formula	space group	functional	remark	result
zirconium vanadium arsenide ZrVAs2	P6_3mc	PBEsol	not the ground state	elastic stiffness c13 94.19 GPa; elastic stiffness c33 203.4 GPa; elastic stiffness c44 120.6 GPa; largest single-site spin moment (m_max) 0.891 Bohr magnetons; VRH Poisson's ratio 0.370
MgBeGe2As4	I-4	PBEsol	-	elastic stiffness c13 49.35 GPa; elastic stiffness c33 101.0 GPa; elastic stiffness c44 44.55 GPa; VRH Poisson's ratio 0.275; longitudinal wave speed cL in a polycrystal 4.973 km/s; polycrystalline shear wave velocity 2.769 km/s
In2BiTe	R-3m	r2SCAN	-	elastic stiffness c13 36.74 GPa; elastic stiffness c33 69.57 GPa; elastic stiffness c44 26.35 GPa; VRH Poisson's ratio 0.309; longitudinal wave speed cL in a polycrystal 3.109 km/s; polycrystalline shear wave velocity 1.636 km/s
MgScCu	I4mm	PBEsol	-	elastic stiffness c13 48.13 GPa; elastic stiffness c33 88.60 GPa; elastic stiffness c44 49.82 GPa; intraband plasma frequency ωp (isotropic average) 5.146 eV; in-plane Drude plasma frequency 5.140 eV; ωp ∥ c 5.158 eV
Mn3CoSn8 intermetallic	P422	PBEsol	doubtful	elastic stiffness c13 50.55 GPa; elastic stiffness c33 190.1 GPa; elastic stiffness c44 43.17 GPa; largest single-site spin moment (m_max) 2.743 Bohr magnetons; VRH Poisson's ratio 0.243; longitudinal wave speed cL in a polycrystal 4.428 km/s
rubidium sodium lithium selenide Rb2NaLiSe2	P-4m2	PBEsol	-	elastic stiffness c13 16.62 GPa; elastic stiffness c33 33.28 GPa; elastic stiffness c44 10.20 GPa; VRH Poisson's ratio 0.278; longitudinal wave speed cL in a polycrystal 3.306 km/s; polycrystalline shear wave velocity 1.833 km/s
CdBe4S4Se	I-4m2	PBEsol	-	elastic stiffness c13 62.90 GPa; elastic stiffness c33 140.9 GPa; elastic stiffness c44 53.74 GPa; VRH Poisson's ratio 0.269; longitudinal wave speed cL in a polycrystal 6.395 km/s; polycrystalline shear wave velocity 3.594 km/s
Ti2ZnSn intermetallic	P4/mmm	PBEsol	-	elastic stiffness c13 79.67 GPa; elastic stiffness c33 171.2 GPa; elastic stiffness c44 61.75 GPa; intraband plasma frequency ωp (isotropic average) 3.817 eV; in-plane Drude plasma frequency 4.080 eV; ωp ∥ c 3.226 eV